{"formula": "Li₂MgAg₄Zn", "sg": "R-3m", "case": "(10-10) face, 3.9 Å thin film", "xc": "GGA-PBE", "density of electronic states g(E) within roughly 0.2 eV on either side of the Fermi level [states/eV per atom]": 0.344}
{"formula": "indium metal", "sg": "Im-3m", "case": "(110) face, 15.8 Å thin film", "xc": "LDA", "density of electronic states g(E) within roughly 0.2 eV on either side of the Fermi level [states/eV per atom]": 0.519}
{"formula": "TiNbSi₂", "sg": "Immm", "case": "(010) face, 4.5 Å thin film", "xc": "GGA-PBEsol", "density of electronic states g(E) within roughly 0.2 eV on either side of the Fermi level [states/eV per atom]": 0.581}
{"formula": "MgYGa", "sg": "P-62m", "case": "(10-10) face, 18.5 Å thin film", "xc": "LDA", "density of electronic states g(E) within roughly 0.2 eV on either side of the Fermi level [states/eV per atom]": 0.521}
{"formula": "Sc2Co", "sg": "I4/mcm", "xc": "r²SCAN", "density of electronic states g(E) within roughly 0.2 eV on either side of the Fermi level [states/eV per atom]": 1.082}
{"formula": "marcasite sodium hyperoxide", "case": "(010) face, 11.1 Å thin film", "xc": "GGA-PBEsol", "density of electronic states g(E) within roughly 0.2 eV on either side of the Fermi level [states/eV per atom]": 1.159}
{"formula": "gold monosulfide", "sg": "P6₃mc", "case": "(10-10) face, 13.2 Å thin film", "xc": "LDA", "density of electronic states g(E) within roughly 0.2 eV on either side of the Fermi level [states/eV per atom]": 0.686}
{"formula": "fcc metallic silver", "case": "(001) face, 10.1 Å thin film", "xc": "WC", "density of electronic states g(E) within roughly 0.2 eV on either side of the Fermi level [states/eV per atom]": 0.255}
{"formula": "rutile chromium(IV) oxide", "xc": "GGA-PBE", "density of electronic states g(E) within roughly 0.2 eV on either side of the Fermi level [states/eV per atom]": 0.240, "spin polarization near the Fermi level [%]": 100, "largest atomic spin magnetic moment [μB]": 2.108}
{"formula": "BaZrFe₄P₄", "sg": "C2/m", "case": "(010) face, 7.7 Å thin film", "xc": "GGA-PBEsol", "remark": "doubtful", "density of electronic states g(E) within roughly 0.2 eV on either side of the Fermi level [states/eV per atom]": 0.864}
{"formula": "PdNiGe₂", "sg": "Pmm2", "case": "(110) face, 4.8 Å thin film", "xc": "GGA-PBE", "remark": "doubtful", "density of electronic states g(E) within roughly 0.2 eV on either side of the Fermi level [states/eV per atom]": 0.321}
{"formula": "HfW2TiO8", "sg": "Cmmm", "case": "(010) surface, 6.9 Å film", "xc": "GGA-PBE", "density of electronic states g(E) within roughly 0.2 eV on either side of the Fermi level [states/eV per atom]": 0.548}
{"formula": "NbHfSe₂Te₂", "sg": "P2/m", "case": "freestanding sheet, thickness of 2 layers", "xc": "LDA", "density of electronic states g(E) within roughly 0.2 eV on either side of the Fermi level [states/eV per atom]": 0.559}
{"formula": "Pd₂SeTe", "sg": "P-6m2", "case": "(11-20) face, 6.1 Å thin film", "xc": "LDA", "density of electronic states g(E) within roughly 0.2 eV on either side of the Fermi level [states/eV per atom]": 0.504}
{"formula": "AlIr", "sg": "R-3m", "xc": "GGA-PBE", "density of electronic states g(E) within roughly 0.2 eV on either side of the Fermi level [states/eV per atom]": 0.511, "⟨vF⟩ [10⁵ m/s]": 7.027}
{"formula": "elemental rhodium", "case": "thin (110)-oriented layer, approximately 13 Å thick, with Ni on the outermost Rh sites", "xc": "GGA-PBE", "density of electronic states g(E) within roughly 0.2 eV on either side of the Fermi level [states/eV per atom]": 1.560, "largest atomic spin magnetic moment [μB]": 0.000}
{"formula": "titanium disilicide", "case": "thin (100)-oriented layer, approximately 7 Å thick, with Zr on the outermost Ti sites", "xc": "GGA-PBE", "density of electronic states g(E) within roughly 0.2 eV on either side of the Fermi level [states/eV per atom]": 0.644}
{"formula": "Li2Au5", "sg": "C2/m", "xc": "revPBE+D3(BJ)", "density of electronic states g(E) within roughly 0.2 eV on either side of the Fermi level [states/eV per atom]": 0.278}
{"formula": "WGeSi", "sg": "I4mm", "xc": "GGA-PBEsol", "density of electronic states g(E) within roughly 0.2 eV on either side of the Fermi level [states/eV per atom]": 0.181, "⟨vF⟩ [10⁵ m/s]": 4.716}
{"formula": "β-zirconium monosilicide", "sg": "Cmcm", "case": "(010) face, 19.8 Å thin film", "xc": "GGA-PBE", "density of electronic states g(E) within roughly 0.2 eV on either side of the Fermi level [states/eV per atom]": 0.598}
{"formula": "CoCuSi₂", "sg": "Pmn2₁", "case": "(100) face, 12.0 Å thin film", "xc": "GGA-PBE", "density of electronic states g(E) within roughly 0.2 eV on either side of the Fermi level [states/eV per atom]": 0.471}
{"formula": "Mo₃Al", "sg": "Immm", "case": "(010) face, 4.4 Å thin film", "xc": "revPBE", "density of electronic states g(E) within roughly 0.2 eV on either side of the Fermi level [states/eV per atom]": 1.151}
{"formula": "LaCuAl₃", "sg": "I4mm", "case": "(100) face, 6.4 Å thin film", "xc": "r²SCAN", "density of electronic states g(E) within roughly 0.2 eV on either side of the Fermi level [states/eV per atom]": 0.587}
{"formula": "Hf2ZrC3", "sg": "P-3m1", "case": "(10-10) surface, 8.5 Å film", "xc": "GGA-PBEsol", "density of electronic states g(E) within roughly 0.2 eV on either side of the Fermi level [states/eV per atom]": 0.632}
{"formula": "B19 MgCd", "case": "(110) face, 4.1 Å thin film", "xc": "GGA-PBE", "density of electronic states g(E) within roughly 0.2 eV on either side of the Fermi level [states/eV per atom]": 0.500}
{"formula": "Y₂Ni₂Ge", "sg": "Immm", "xc": "GGA-PBEsol", "density of electronic states g(E) within roughly 0.2 eV on either side of the Fermi level [states/eV per atom]": 0.745}
{"formula": "elemental selenium", "sg": "Pbam", "case": "(110) face, 18.1 Å thin film", "xc": "LDA", "remark": "doubtful", "density of electronic states g(E) within roughly 0.2 eV on either side of the Fermi level [states/eV per atom]": 0.444}
{"formula": "Ru₂PtNi", "sg": "Pmmm", "case": "(110) face, 4.3 Å thin film", "xc": "GGA-PBEsol", "density of electronic states g(E) within roughly 0.2 eV on either side of the Fermi level [states/eV per atom]": 1.559}
{"formula": "heazlewoodite (trinickel disulphide)", "case": "(10-11) face, 12.2 Å thin film", "xc": "r²SCAN", "density of electronic states g(E) within roughly 0.2 eV on either side of the Fermi level [states/eV per atom]": 0.521}
{"formula": "gadolinium monoantimonide", "case": "thin (001)-oriented layer, ~9 Å thick", "xc": "GGA-PBEsol", "remark": "doubtful", "density of electronic states g(E) within roughly 0.2 eV on either side of the Fermi level [states/eV per atom]": 0.170, "spin polarization near the Fermi level [%]": 29.60}
{"formula": "rock-salt InN", "sg": "Fm-3m", "case": "(001) surface, 7.0 Å film", "xc": "GGA-PBE", "remark": "doubtful", "density of electronic states g(E) within roughly 0.2 eV on either side of the Fermi level [states/eV per atom]": 0.111}
{"formula": "MoReS2Se2", "sg": "Cm", "case": "sheet, 2 layers", "xc": "LDA", "density of electronic states g(E) within roughly 0.2 eV on either side of the Fermi level [states/eV per atom]": 0.445}